Simulation summary

r2SCAN+rVV10 run on monoclinic As2Se3 (space group P21/c), Na-for-As substitution (Na_As), on the 4e site with 3 Se neighbours at a mean 2.42 Å finished: shortest Na–Se bond length, q = -2 = 2.84 Å, off-center displacement of Na (charge state -2) = 0.54 Å